DFT results

Task: estimate the PET-OMat-S (machine-learned potential) result for Ti2CrWC4 (R-3m) (remark: doubtful: the cell and its end members may not have kept one structure).
Answer: energy of mixing from TiCrC2 and TiWC2 in the R-3m structure 6.162 meV/atom